Calculated properties

tetragonal Ba2MnTaO6 (I4/mmm, no. 139) was studied in r2SCAN+U, where its mass density equals 7.48 g cm⁻³ and its energy above the convex hull of competing phases equals 2 meV per atom.
Within r2SCAN+rVV10, Be2(BH4)F3 (P21) is found to have a mass density of 1.52 g cm⁻³, an energy above the convex hull of competing phases of 27 meV per atom and a cohesion energy of 4.24 eV atom⁻¹.
cubic cobalt monoboride (Pm-3m, no. 221) was studied in PBE, where its mass density equals 7.59 g cm⁻³, its energy above the convex hull of competing phases equals 278 meV per atom, its cohesion energy equals 5.76 eV atom⁻¹ and its Fermi-level density of states equals 0.40 per eV per atom. Measurements on CoB (Pnma) find a density of 7.32 g/cm³ (theoretical density).
hexagonal AlNb3O6 (P6_322, no. 182) was studied in r2SCAN, where its mass density equals 6.08 g cm⁻³, its energy above the convex hull of competing phases equals 44 meV per atom and its cohesion energy equals 6.70 eV atom⁻¹.
monoclinic LiOH·H2O (Cm, no. 8) was studied in r2SCAN+rVV10, where its mass density equals 1.57 g cm⁻³, its energy above the convex hull of competing phases equals 55 meV per atom and its cohesion energy equals 3.72 eV atom⁻¹. Measurements on LiOH(H2O) (monoclinic, C2/m) find a density of 1.51 g/cm³.
tetragonal BaMn2Ge2 (I4/mmm, no. 139) was studied in r2SCAN+rVV10, where its mass density equals 6.04 g cm⁻³, its energy above the convex hull of competing phases equals -70 meV per atom, its cohesion energy equals 3.96 eV atom⁻¹ and its Fermi-level density of states equals 0.19 per eV per atom.
Within r2SCAN+U+rVV10, Tl2NiCoCl6 (Pmc21) is found to have a mass density of 5.20 g cm⁻³ and an energy above the convex hull of competing phases of 3 meV per atom.
Within PBE, cubic ScZrF6 (Fm-3m, no. 225) is found to have a mass density of 2.89 g cm⁻³, an energy above the convex hull of competing phases of 61 meV per atom, a cohesion energy of 5.82 eV atom⁻¹ and a Fermi-level density of states of 0.40 per eV per atom.
Ce2SbN2 (I4/mmm) was studied in r2SCAN, where its mass density equals 6.79 g cm⁻³, its cohesion energy equals 5.51 eV atom⁻¹ and its Fermi-level density of states equals 0.22 per eV per atom.
hexagonal Li7Pt (P-6m2, no. 187) was studied in r2SCAN, where its mass density equals 3.16 g cm⁻³, its energy above the convex hull of competing phases equals 57 meV per atom, its cohesion energy equals 2.27 eV atom⁻¹ and its Fermi-level density of states equals 0.37 per eV per atom.
Within r2SCAN, cubic Cs2PaTaO6 (Fm-3m, no. 225) is found to have a mass density of 8.27 g cm⁻³, an energy above the convex hull of competing phases of 89 meV per atom and a cohesion energy of 6.26 eV atom⁻¹.
Within r2SCAN, tetragonal CaMn2Si2 (I4/mmm, no. 139) is found to have a mass density of 3.89 g cm⁻³, an energy above the convex hull of competing phases of -22 meV per atom, a cohesion energy of 4.07 eV atom⁻¹ and a Fermi-level density of states of 0.33 per eV per atom.
cubic Ca4As3 (I-43d, no. 220) (ISPIN = 1) was studied in PBE, where its mass density equals 3.55 g cm⁻³, its cohesion energy equals 3.49 eV atom⁻¹ and its Fermi-level density of states equals 0.80 per eV per atom.
Within r2SCAN, tetragonal Na2Ti2As2O (I4/mmm, no. 139) is found to have a mass density of 4.06 g cm⁻³, an energy above the convex hull of competing phases of -38 meV per atom and a cohesion energy of 4.31 eV atom⁻¹.
Within r2SCAN+rVV10, monoclinic KBe2F5 (C2, no. 5) is found to have a mass density of 2.54 g cm⁻³, an energy above the convex hull of competing phases of -3 meV per atom and a cohesion energy of 5.10 eV atom⁻¹.
orthorhombic SrHg2Bi (Cmcm, no. 63) was studied in r2SCAN, where its mass density equals 9.90 g cm⁻³, its cohesion energy equals 1.75 eV atom⁻¹ and its Fermi-level density of states equals 0.35 per eV per atom.
BrF3 (Cmc21) was studied in r2SCAN+rVV10, where its mass density equals 3.81 g cm⁻³, its energy above the convex hull of competing phases equals -27 meV per atom and its cohesion energy equals 1.99 eV atom⁻¹.
Within r2SCAN, tetragonal ZrTl (I4/mcm, no. 140) is found to have a mass density of 10.52 g cm⁻³, an energy above the convex hull of competing phases of 148 meV per atom, a cohesion energy of 3.90 eV atom⁻¹ and a Fermi-level density of states of 0.69 per eV per atom.
tetragonal MgCdS2 (I-42d, no. 122) was studied in r2SCAN+rVV10, where its mass density equals 3.52 g cm⁻³, its energy above the convex hull of competing phases equals 29 meV per atom and its cohesion energy equals 3.54 eV atom⁻¹.
tetragonal CsSrSb (P4/nmm, no. 129) was studied in r2SCAN+rVV10, where its mass density equals 4.02 g cm⁻³, its energy above the convex hull of competing phases equals -48 meV per atom and its cohesion energy equals 2.84 eV atom⁻¹.
Within r2SCAN, orthorhombic ThTaN3 (Pnma, no. 62) is found to have a mass density of 11.54 g cm⁻³, an energy above the convex hull of competing phases of -174 meV per atom and a cohesion energy of 7.36 eV atom⁻¹.
Within r2SCAN, tetragonal GdOsSi3 (I4mm, no. 107) is found to have a mass density of 8.26 g cm⁻³, an energy above the convex hull of competing phases of 20 meV per atom, a cohesion energy of 5.85 eV atom⁻¹ and a Fermi-level density of states of 0.31 per eV per atom.
Tb2TeO6 (P-31m) was studied in r2SCAN, where its mass density equals 7.63 g cm⁻³ and its energy above the convex hull of competing phases equals 262 meV per atom.
Within r2SCAN+U, tetragonal LiCo2AlO4 (P-42m, no. 111) is found to have a mass density of 4.10 g cm⁻³.
Within r2SCAN, orthorhombic AlVMoO7 (Pnma, no. 62) is found to have a mass density of 3.38 g cm⁻³, an energy above the convex hull of competing phases of 0 meV per atom and a cohesion energy of 5.92 eV atom⁻¹.
Within r2SCAN, Ba4Cu3TeO12 (C2/m) is found to have a mass density of 6.55 g cm⁻³, an energy above the convex hull of competing phases of 61 meV per atom and a cohesion energy of 4.59 eV atom⁻¹.
Within r2SCAN+rVV10, hexagonal CsZrBr3 (P-6m2, no. 187) is found to have a mass density of 4.75 g cm⁻³, an energy above the convex hull of competing phases of 91 meV per atom and a cohesion energy of 3.89 eV atom⁻¹.
Within r2SCAN, tetragonal Ca2FeCrO4 (I4/mmm, no. 139) is found to have a mass density of 4.31 g cm⁻³ and a cohesion energy of 5.39 eV atom⁻¹.
monoclinic Cu4CrF15 (C2/c, no. 15) was studied in r2SCAN+U, where its mass density equals 4.44 g cm⁻³ and its energy above the convex hull of competing phases equals 0 meV per atom.
Within r2SCAN, trigonal Ba2Ac3As4 (P-3m1, no. 164) is found to have a mass density of 5.84 g cm⁻³, an energy above the convex hull of competing phases of 16 meV per atom, a cohesion energy of 4.45 eV atom⁻¹ and a Fermi-level density of states of 0.23 per eV per atom.
Within r2SCAN+U, trirutile manganese antimonate is found to have a mass density of 6.21 g cm⁻³ and an energy above the convex hull of competing phases of 9 meV per atom.
Within r2SCAN, orthorhombic LaRh3Ge2 (Cccm, no. 66) (ISPIN = 1) is found to have a mass density of 9.40 g cm⁻³, a cohesion energy of 5.56 eV atom⁻¹ and a Fermi-level density of states of 0.20 per eV per atom.